formula	symmetry	case	method	remark	result
quartz (SiO2)	P3221	S_O-Vac_O, net magnetization 0 μB (q = 0), 1 μB (q = -1)	DD-r2SCAN	the same atoms are lower as another defect; such values missed their lab check	0 K emission peak width (FWHM) for capture of a VBM hole by the -1 charge state 0.65 eV
diamond cubic Si	Fd-3m	B on Si's site next to interstitial Ni, net spin 1 μB at charge 0 and 0 μB at charge -1	DD-r2SCAN	other motions may carry the capture; such barriers missed their lab check, and real ones can be far lower	Marcus barrier for electron capture in charge state 0 1.10 eV
monoclinic HfO2	-	Zr_Hf-Vac_O, charge +2, on the O site with 3 Hf at 2.04 to 2.14 Å, atom: O with 2 Hf at 2.03 to 2.15 Å and 1 Zr at 2.12 Å, 2.1 Å from the defect	HSE06 ΔSCF on r2SCAN geometries	such values missed their lab check	ΔEB(O 1s) relative to the same site in the perfect lattice 0.69 eV; O 1s core-level shift with respect to the site-averaged pristine bulk value 0.43 eV
InGaZnO4	P2/m	Au on Ga's site, Ga and Zn ordered in rows, charge +1, spin 1/2, about Cs symmetry, nucleus: O with 1 Ga at 1.85 Å, 1 Au at 1.99 Å and 1 Zn at 2.04 Å, 3.42 Å from the atom with the most spin, mean of 2 alike	HSE06 hybrid DFT	-	¹⁷O principal hyperfine coupling constant (smallest in magnitude) 5.69 MHz; ¹⁷O HFC principal value Aii (second largest in magnitude) 7.61 MHz; ¹⁷O A-tensor eigenvalue of largest magnitude -22.6 MHz; A_iso^core(¹⁷O) 7.21 MHz
Ru(Me-amd)2(CO)2 adsorbed on Ru(0001) precovered with 10.1 H per nm²	-	1.59 nm² cell, Me-amd: N,N'-dimethylacetamidinate	optB88-vdW//rev-vdW-DF2	the same calculation in rev-vdW-DF2 missed its lab check on clean surfaces; the search may have missed a lower arrangement of the layer	E_ads (negative if bound) -2.88 eV; adsorption energy difference from the bare surface (positive if weaker) 0.62 eV
clean Mo(110) surface	-	reaction MoOCl4 → MoCl4* + O* at a full inhibitor layer of butanal (bound by butanal → C4H7O* + ½ H2; 5.9 per nm²), 1.54 nm² supercell	optB88-vdW//r2SCAN+rVV10	not checked against measurements; an unconfirmed saddle; its electronic state is in doubt; the adsorbed precursor is ionized, so this holds only at about one per cell	energy barrier with respect to the adsorbed state 2.16 eV
C	Fd-3m	Ti substituting for C at an intrinsic stacking fault (ISF) on (111), charge q = 0, vs. the same site in the bulk crystal	r2SCAN (VASP)	not checked against measurements	relative energy of the site with local hexagonal stacking at a distance of 0.3 Å from the middle of the fault -0.689 eV; relative energy of the site with local hexagonal stacking at a distance of 1.8 Å from the middle of the fault -0.091 eV; site energy at 2.3 Å from the fault center (cubic stacking) -0.513 eV; site energy at 3.9 Å from the fault center (cubic stacking) 0.160 eV; site energy at 10.1 Å from the fault center (cubic stacking) 0.000 eV
beta-Si3N4	P63/m	Ti_Si-Vac_N, charge -2, spin 1/2, on the N site with 3 Si at a mean 1.74 Å, about Cs symmetry, nucleus: Ti with 3 N at 2.00 to 2.02 Å, part of the defect and with the most spin	HSE06 hybrid DFT	transition-metal guests' couplings missed their lab check; much of the isotropic part may be the PAW potential's error; the orbital term is left out, and may be large	A_iso(⁴⁷Ti) 27.8 MHz
the reaction H2* → 2 H* on Mo/Si-terminated tetragonal MoSi2(110)	-	-	harmonic transition-state theory on r2SCAN+rVV10//rev-vdW-DF2	the same calculation in rev-vdW-DF2 missed its lab check on barriers	log10(k1/s⁻¹), forward step, T = 200 °C 10.4; log10(k1/s⁻¹), forward step, T = 300 °C 10.9; log10(k1/s⁻¹), forward step, T = 400 °C 11.2; log10 of the reverse rate coefficient in s⁻¹ per surface site at 300 °C, for unit coverages of the reacting species 11.7; log10 of the fraction of gas-phase collisions with the surface that lead to reaction at 300 °C 0.0
AlH2Br/Al3Ta(110) (Al-terminated)	-	-	detailed balance with unit sticking on RPBE//rev-vdW-DF2	the same calculation in rev-vdW-DF2 missed its lab check on binding energies	lg(k_des/s⁻¹) at T = 200 °C 0.4; lg(k_des/s⁻¹) at T = 300 °C 3.3; lg(k_des/s⁻¹) at T = 400 °C 5.4